Calculated properties

| Formula | Case | Functional | Remark | log10(net TOF / s⁻¹) at 150 °C, without competing reactions | log10(net TOF / s⁻¹) at 250 °C, without competing reactions | log10(net TOF / s⁻¹) at 350 °C, without competing reactions | log10(net TOF / s⁻¹) at 450 °C, without competing reactions |
|---|---|---|---|---|---|---|---|
| amorphous SiO$_2$ surface with an OH density of 4.1 nm⁻² | reaction OH* + CF3COOH → O2CCF3* + H2O, at a gas pressure of 10 Pa, in a 1.45 nm² simulation cell | transition-state theory on HSE06-D3(BJ)//r²SCAN+rVV10 | r2SCAN+rVV10 missed its lab check on sticking probabilities; one patch of a glass that a learned potential made; the slab has a lower form | -4.7 | -4.2 | -3.9 | -3.6 |